With r2SCAN+rVV10, we obtain for LiNpCl₅ in C2/c an effective density of valence states at 300 K of 2.2e+20 per cm³, a distance to the next valence band of its spin of 0.00 eV and a distance to the valence top of the other spin of 1.07 eV.
With r2SCAN+rVV10, we obtain for Ba₄PdAs in P2/m an elastic constant (C46) of -1.5 GPa.
With r2SCAN+rVV10, we obtain for Sr₄GaP₄ in P4₂/nmc an interband ε2 (0.5 eV) of 17, an interband ε2 (0.75 eV) of 6.5, an interband ε2 (1 eV) of 3.3, an interband ε2 (1.25 eV) of 1.5, an interband ε2 (1.5 eV) of 1.3 and an interband ε2 (2 eV) of 2.4.
With r2SCAN meta-GGA, we obtain for CuAuGa in P4₂/mmc an electrons per atom (filled shells, Cu 3d) of 9.7, a band centre from the Fermi level (filled shells, Cu 3d) of -3.42 eV, an electrons per atom (filled shells, Au 5d) of 9.6, a band centre from the Fermi level (filled shells, Au 5d) of -4.83 eV, an electrons per atom (filled shells, Ga 4s) of 1.4 and a band centre from the Fermi level (filled shells, Ga 4s) of -6.45 eV.
With r2SCAN meta-GGA, we obtain for Ti3VRu4 in Pmmm a states at the Fermi level of 0.35 per eV per atom.
With r2SCAN meta-GGA, we obtain for PbPd₂O₄ in I4₁/a a net magnetic moment of 0.00 μB/atom.
With r2SCAN+rVV10, we obtain for CsTlNbBr₆ in C2/c a mean electron effective mass of 6.40 m_e.
With r2SCAN meta-GGA, we obtain for TlAgBeF₄ in P2₁/m an energy above hull of 0.0 meV/atom, a cohesive energy of 4.17 eV/atom, a density of 6.57 g/cm³ and a formation energy with spin-orbit coupling of -2.389 eV/atom.
Calculations on CaSO₃ (calcium sulfite) in Ama2 with r2SCAN meta-GGA yield a gap slope with pressure of 2.6 meV/GPa, a calculated gap slope with log volume of -0.17 eV, a calculated least direct gap slope with log volume of -0.14 eV and a hydrostatic bulk modulus of 67.0 GPa.
With r2SCAN+rVV10, we obtain for C₁₄H₁₆F₃NO₂ in P1̄ an electron mass (at 4° from [1−10]) of 4.4 m_e and an electron mass (at 19° from [110]) of 9.0 m_e.
Calculations on C₂₈H₂₈Cu₂I₂N₆S₂ in P1̄ with HSE06 hybrid DFT yield a calculated least direct gap of 2.50 eV, a calculated band gap with spin-orbit coupling of 2.44 eV and a calculated least direct gap with spin-orbit coupling of 2.44 eV.
With r2SCAN+rVV10 shifted to the HSE06 gap, we obtain for SiH₃I in P2₁/c a refractive index at long wavelengths of 1.84, an electronic permittivity of 3.39, a refractive index at 589 nm of 1.89, a birefringence at long wavelengths of 0.168, a birefringence at 589 nm of 0.187 and a Abbe number of 27.
With r2SCAN+rVV10, we obtain for Rb2CeAcTe4 in P2/m an electrons per atom (filled shells, Ac 5f) of 0.4, a band centre from the valence band top (filled shells, Ac 5f) of -2.64 eV, an electrons per atom (filled shells, Te 5s) of 1.7, a band centre from the valence band top (filled shells, Te 5s) of -10.21 eV, an electrons per atom (filled shells, Te 5p) of 4.8 and a band centre from the valence band top (filled shells, Te 5p) of -1.86 eV.
Calculations on La₂YSn₇ in Cmmm with r2SCAN meta-GGA yield a colour CIELAB (L*) of 81, a colour CIELAB (a*) of 2, a colour CIELAB (b*) of -2 and a colour CIELAB (C*) of 2.
With r2SCAN meta-GGA, we obtain for YAl₆ in P4/nbm a reflectance (450 nm) of 72 %, a reflectance (550 nm) of 66 %, a reflectance (633 nm) of 63 % and a reflectance (650 nm) of 63 %.
Calculations on Au₆Zn₆Ga in P6/mmm with r2SCAN meta-GGA yield a calculated band gap with spin-orbit coupling of 0.00 eV.
With r2SCAN meta-GGA, we obtain for BaPd₂In₃ in Cmcm a formation energy of -0.64 eV/atom.
Calculations on La12Ga9Ge11 in Amm2 with r2SCAN meta-GGA yield a formation energy of -0.86 eV/atom.
Calculations on Y₅Ir₄Au in P4/mmm with r2SCAN meta-GGA yield a colour CIELAB (L*) of 76, a colour CIELAB (a*) of 12, a colour CIELAB (b*) of 19 and a colour CIELAB (C*) of 23.
Calculations on CoTiF₆ in C2/m with r2SCAN+U yield a Neel temperature of 4.8 K, a mean field temperature of 6.2 K, a Curie Weiss temperature of -6.6 K, a magnon bandwidth of 1.1 meV, a fastest magnon speed of 0.78 km/s and a slowest magnon speed of 0.60 km/s.
With r2SCAN meta-GGA, we obtain for VCr2AlB4 in Pmmm (remark: metallic, and in good metals electrons carry most of the heat) a bulk over shear modulus of 1.03, a longitudinal sound speed of 9.50 km/s, a transverse sound speed of 6.17 km/s, a mean sound speed of 6.77 km/s, a Debye temperature of 975 K and a minimum lattice thermal conductivity of 2.8 W/(m K).
With r2SCAN+rVV10, we obtain for CsYP₂Se₄S₃ in C2 a field gradient Vzz (Cs) of 4.38 ×10²¹ V/m², a field gradient's asymmetry (Cs) of 0.81, a quadrupole coupling size (Cs) of 0.364 MHz, a highest NQR line (Cs) of 0.072 MHz, a field gradient Vzz (Y) of 1.63 ×10²¹ V/m² and a field gradient's asymmetry (Y) of 0.23.
Calculations on Y₃RhPtIn₃Ge in P6̄ with r2SCAN meta-GGA yield a states at the Fermi level of 0.44 per eV per atom.
With r2SCAN meta-GGA, we obtain for Sc₆CuIn₂ in P6̄2m a quadrupole coupling size (In) of 340 MHz and a highest NQR line (In) of 56.6 MHz.
Calculations on Ba₃Pd₃Zn in Cmcm with r2SCAN meta-GGA yield a resistivity times mean free path along worst axis of 38.3 ×10⁻¹⁶ Ω m².
Calculations on SrPtCuSb₂ in P4/nmm with r2SCAN meta-GGA yield a states at Fermi level with spin-orbit coupling of 0.26 per eV per atom.
With r2SCAN meta-GGA, we obtain for ZrAgAu₂ in Pmmn an interband ε2 (3 eV) of 7.5 and an interband ε2 (5 eV) of 12.
With r2SCAN meta-GGA, we obtain for La2IrPt4Ga3 in P-4m2 a states at Fermi level with spin-orbit coupling of 0.70 per eV per atom.
Calculations on Sc₃NbRh₄ in P4/mmm with r2SCAN meta-GGA yield a width of hyperbolic range of 0.00 eV and a mean interband ε2 from 800 to 2500 nm of 43.
Calculations on RuTa2(P2O7)3 in P21/c with r2SCAN meta-GGA yield a calculated least direct gap of 0.46 eV and a calculated band gap with spin-orbit coupling of 0.32 eV.
Calculations on CsCd₂Cl₅ in Cmcm with r2SCAN+rVV10 yield a mean Bader charge (Cs) of 0.87 e, a mean Bader charge (Cd) of 1.22 e and a mean Bader charge (Cl) of -0.66 e.
With r2SCAN meta-GGA, we obtain for Pd₅Cu₂Ga in Pbam an electrons per atom (filled shells, Pd 4d) of 9.4, a band centre from the Fermi level (filled shells, Pd 4d) of -2.75 eV, an electrons per atom (filled shells, Cu 3d) of 9.8, a band centre from the Fermi level (filled shells, Cu 3d) of -2.16 eV, an electrons per atom (filled shells, Ga 4s) of 1.2 and a band centre from the Fermi level (filled shells, Ga 4s) of -7.22 eV.